DFT results

diamond-cubic germanium in Fd-3m, pair made of Sn on a lattice site and N on a lattice site, at the measured lattice, charge 0, C3v symmetry by HSE06 -> average distance between the defect N and its 3 neighbouring Ge atoms in a supercell of 64 lattice sites sampled at a single k-point 2.102 angstrom